Crystal	Space group	Case	Theory	Remark	Result
HfO2 (Pca2₁) doped with Ce at 12.5% of the cation sublattice	-	(001) layer biaxially strained by -2%, one Hf28Ce4O64 quasirandom cell, no configurational averaging	r²SCAN+rVV10	-	mass per unit volume 10.271 g cm⁻³; effective IR-active phonon frequency 310 cm^-1
reaction MoOCl4(g) + 4 SiH2I2(g) → MoSi2(s) + SiCl4(g) + SiI2(g) + H2O(g) + 6 HI(g)	-	-	optB88-vdW//rev-vdW-DF2	this method missed its lab check, putting depositions too far uphill	electronic energy change of the reaction, ΔE 1.86 eV; Gibbs reaction energy at 200 °C, all gases at 1 bar each -0.51 eV; Gibbs reaction energy at 300 °C, all gases at 1 bar each -0.98 eV; Gibbs reaction energy at 400 °C, all gases at 1 bar each -1.44 eV
hydroxylated monoclinic HfO2(-111) slab carrying 2.3 bridging and 2.3 terminal OH groups per square nanometer	-	band of the C-H stretch of CH2 bonded to Al and C (the higher in wavenumber of 2 such; one mode per cell) at the reacting site after the step O-H* + AlEt3 → O-AlEt2* + C2H6, 1.3 nm² per periodic cell	PBEsol	the product may have lower forms	mean bond length ⟨r⟩ of the stretching bonds 1.110 Å
MgZnO2(Pmc21):Mo_Mg 6.25%, 1.3×10²¹ cm⁻³	-	ordered alloy, periodic array of neutral dopants, at the undoped r2SCAN lattice, site symmetry 1, no spin-orbit coupling	HSE06 on r²SCAN geometries	this method missed its lab check; another form is close in energy, and other methods may prefer it	computed doping-induced change in the separation of the host-like conduction and valence band edges -0.127 eV
a free-standing (0001) film of 7 cation layers cut from wurtzite (P63mc) ZnO	-	2×2 cell, with 2 × (OH⁻ added on the positive face and H⁺ added on the negative face), doped with 1 Mg for Zn per 36 Å² cell, dopants in the outermost cation layer at the polarization's positive face	r²SCAN+rVV10	not checked against measurements	solution energy (taking up rock-salt MgO and giving off wurtzite ZnO) -0.037 eV per Mg
aqueous W-O scission with H3PO4 as the etching species (WO2(OH)-OWO2OH cluster for WO3)	-	6 additional explicit waters, etchant concentration 1 mol/L, via initial coordination of the entering group to the metal	r²SCAN-D4/SMD//B3LYP-D4	this method missed its lab check; includes the metal's uptake of water; the metal may hold too few waters; forms with a further bridge, which can be much lower, were left out	Gibbs free energy of association of the separated reactants into the reactant complex at 25 °C -58.3 kJ/mol; free energy of the W–O bond-forming transition state TS1 relative to the isolated reactants at 25 °C -34.9 kJ/mol; ΔG(separated reactants → intermediate) at 25 °C, with the bond still intact and a new ligand other than water on the metal -60.8 kJ/mol; ΔG of the product complex vs. separated reactants (25 °C) -51.0 kJ/mol
ferroelectric o-phase (Pca21) Hf0.5Zr0.5O2 (001) layer between two grounded Mo (110) contacts	-	8 cation planes thick, ordered alloy, bcc Mo strained to fit the film, abrupt single-domain model, polarization counted from cubic fluorite, with W in place of all the outermost cations and 1 O added for each outermost cation at its top interface, polarized toward the top interface	PBEsol on r²SCAN+rVV10 geometries	not checked against measurements	top-contact Schottky barrier for electrons minus that of the stoichiometric contact 0.05 eV
amorphous Ga-Zn oxide (Ga:Zn = 1:5)	-	Zn atom (bonded to 4 O; 2.40 Å from the defect) at interstitial H (charge -1; as a hydroxyl; nearest metals Zn at 2.3 Å, Zn at 2.3 Å, Ga at 2.4 Å, Zn at 2.4 Å and Zn at 2.6 Å)	HSE06 on r²SCAN geometries	such values missed their lab check; a learned potential made the glass; it may ionize in a larger cell; metals trap two of the electrons, and in HSE06 such forms are almost never as stable as charge +1	zinc-67 quadrupolar coupling C_Q 15.6 MHz
4H-SiC	-	V_C–H_i, at the k site of C, total magnetic moment 1 μ_B for q = 0 and 0 μ_B for q = -1	DD-r²SCAN	such barriers missed their lab check, and real ones can be far lower	height of the crossing point above the initial-state minimum in the configuration coordinate diagram, electron capture at q = 0 0.05 eV; E_b (Marcus), electron capture, q = 0 0.03 eV
ZrSiO4	No. 141	Al_Si–V_O, charge 0, spin 1/2, about Cs symmetry, nucleus: Zr with 8 O at 2.12 to 2.28 Å, 3.63 Å from the atom with the most spin	PBEsol on HSE06 geometries	the isotropic part lacks core polarization	b(⁹¹Zr) (axial hf coupling, A∥ = a + 2b) -1.80 MHz
Al2SbAs	P-4m2	H on As's site, an ordered alloy, with the pure elements as reservoirs	rev-vdW-DF2 with HSE06 band edges	not checked against measurements	formation energy with the Fermi level at midgap 2.82 eV; ground-state defect charge for E_F − E_V = E_g/2 0.00 e
the reaction Ni(PF3)4* → Ni(PF3)3* + PF3* on Ni/Si-terminated NiSi(111) precovered with 5.2 Cl per nm²	-	1.54 nm² cell	RPBE//rev-vdW-DF2	the barrier may be too high, as the path starts above the reactants' lowest state; the layer rearranges into a higher form than its reference, and a lower one may exist; the search may have missed a lower arrangement of the layer	transition-state energy referenced to the vapor-phase reactant 2.00 eV
Mo2C	No. 60	La_Mo center, chemical-potential range limited by precipitation of the pure elements or by vacancies forming spontaneously, without other compounds as competing phases	RPBE on r²SCAN geometries	not checked against measurements	solution energy of La under Mo-rich conditions, relative to bulk La 3.15 eV; solution energy of La under C-rich conditions, relative to bulk La 2.88 eV
reaction MoCp(CO)2(NO)* + H* → Mo(CO)2(NO)* + CpH* on Mo(111)	-	-	harmonic transition-state theory on optB88-vdW//rev-vdW-DF2	the same calculation in rev-vdW-DF2 missed its lab check on barriers; the saddle is only one stage's, and another may be higher; DFT didn't follow the whole path	log10 of the site-normalized backward rate constant in s⁻¹ at unit coverages, 300 °C 4.2
a Si vacancy near the interface of HfO2 on Si(001)	-	1.6 Å into the Si from interface 2, the lower (001) face of Si against HfO2, at a site bonded to 4 Si	r2SCAN	one site in one model; the defect moves or rebonds away from this site; includes a wider rearrangement of the stack; not converged with the cell's size; a charge may be bound only by the small cell; the same calculation in HSE06 missed its lab check	ε(+1/-1) − E_VBM, Si 0.59 eV
Al3Sc	No. 221	Ni substituting for Al at the (111) coherent twin boundary, mirror-type twin boundary	RPBE on rescaled r²SCAN geometries (VASP)	not checked against measurements	segregation energy at the site closest to the fault plane (negative = bound) -0.141 eV
Al_6 on single-layer MoSe2	-	without surface reaction	HSE06+D3(BJ)//r²SCAN+rVV10	the same calculation in r2SCAN+rVV10 missed its lab check	flat-lying to heaped or upright conversion energy -0.70 eV
Si dangling bond with back-bonds to two Si and one O near the interface between SiO2 and Si0.75Ge0.25(001) pseudomorphic to Si	-	0.7 Å into the Si0.75Ge0.25 from interface 2, total charge -1, reaction: Si-H → bare Si + H in a nearby bond	r2SCAN	one path at one site in one model; more than one step, with one saddle converged; the products have a lower arrangement; only H's modes are counted, with one too many at the saddle; the same calculation in HSE06 missed its lab check	zero-point energy of the transition state minus that of the reactant state, with hydrogen -0.019 eV; ΔE_ZPE‡ (forward, D) -0.013 eV; ZPE(transition state) − ZPE(final state) for hydrogen -0.005 eV; ΔZPE of the reverse barrier with deuterium -0.004 eV; ΔE_ZPE (reaction, H) -0.013 eV; ZPE correction to the reaction energy (D) -0.009 eV
clean Ta(110) surface	-	surface Ta atom (bonded to 10 Ta, and to Si of the adsorbate; 0.1 Å above the adsorbate-free surface's top heavy atom) beside reacted SiH3(NiPr2) (split into C6H14NSi (on Ta) and 3 × H (on Ta)), adsorbed at a surface density of 0.81 × 10¹⁴ per cm²	RPBE ΔSCF on r²SCAN+rVV10 geometries	its lab check passed, but had no case like this; other products may be lower	Ta 4f7/2 binding energy (referenced to the Fermi level, calibrated to one measured line) 22.04 eV; Ta 4f7/2 core-level shift with respect to the substrate line 0.47 eV
perovskite BaTiO3 with 2 Sr for Ba and 2 Zr for Ti in 8 formula units	-	one quasi-random cell, stress-free, space group Cm	r²SCAN+rVV10	not checked against measurements	average Zr bond length 2.074 Å; min. Zr bond length 2.030 Å; effective coordination number of Zr 6; maximum Zr displacement from the ideal position 0.06 Å; maximum O displacement from the ideal position 0.10 Å
A-La2O3	-	Al_La–Y_La, charge 0, atom: Al with 4 O at 1.79 to 1.81 Å and 1 Y at 3.22 Å, part of the defect	r2SCAN	-	ground-state Bader charge of Al 2.45 e
zincite (ZnO)	-	Ir_Zn center, charge +2, spin 1/2, about Cs symmetry, nucleus: O with 1 Ir at 1.94 Å and 3 Zn at 2.01 to 2.10 Å, 1.94 Å from the atom with the most spin, mean of 2 alike	r²SCAN on HSE06 geometries	sensitive to the k-mesh	quadrupolar coupling constant χ of oxygen-17 -6.25 MHz; Voronoi spin population of the atom 0.114 electrons
gas-phase insertion MoHCp(CO)3 + SiCl2 → Mo(SiHCl2)Cp(CO)3	-	-	ωB97M-V//ωB97X-D3(BJ)	this method missed its lab check on transition metals' reaction enthalpies	reaction enthalpy ΔH_r (298 K) -192.4 kJ/mol; Gibbs free energy of the products relative to the reactants at 100 °C and 1 bar -122.1 kJ/mol; Gibbs free energy of the products relative to the reactants at 200 °C and 1 bar -102.6 kJ/mol; Gibbs free energy of the products relative to the reactants at 300 °C and 1 bar -83.2 kJ/mol; Gibbs free energy of the products relative to the reactants at 400 °C and 1 bar -63.8 kJ/mol
interstitial O near the interface of orthorhombic Hf0.5Zr0.5O2(100) on amorphous SiO2	-	3.0 Å into the orthorhombic Hf0.5Zr0.5O2 from interface 2, bonded to 1 Hf + 2 Zr at charge +1, bonded to 1 Hf + 2 Zr at charge -2	TASK	one site in one model; the defect moves or rebonds away from this site; its depth differs with its charge; the same calculation in HSE06 missed its lab check	thermodynamic transition level (0/-2) with respect to the valence band maximum of orthorhombic Hf0.5Zr0.5O2 1.62 eV